[r²SCAN+U] LiAlV4O6 [C2, monoclinic]: density = 4.93 g/cc, energy relative to competing phases = 57 meV/atom
[r²SCAN+D3] RbSbAsF7 [P-1]: net magnetic moment μ = 0.0 μ_B/atom
[DFT (r2SCAN)] Gd2CuO4 [Cmce, orthorhombic]: enthalpy of formation = -2.9 eV atom⁻¹
[hybrid DFT (HSE06)] Sr2ZrO4 [Cmce, orthorhombic]: calculated Eg^dir = 5.07 eV
[DFT (r2SCAN)] Sn2SbP [P4/nmm, tetragonal], no spin: density = 6.15 g/cc, atomisation energy per atom = 3.04 eV atom⁻¹, electronic DOS g(EF) = 0.441 per eV per atom
[DFT (r2SCAN)] LaPd2Ga [Pnma]: net magnetic moment μ = 0.0 μ_B/atom
[DFT (PBEsol)] Yb3O4Br [Cmcm, orthorhombic]: PBEsol Eg of the non-f bands at the Hubbard-I valence = 4.1 eV
[r²SCAN+rVV10] CuFe2O4 [P21/m]: maximum on-site magnetic moment = 3.72 Bohr magnetons, saturation magnetisation μ_0M_s = 0.16 T, FM stabilisation energy against the most favourable competing order = -196 meV per magnetic atom [experiment: CuFe2O4 (tetragonal spinel, I41/amd): saturation magnetisation 0.17 T (298 K, slow cooled)]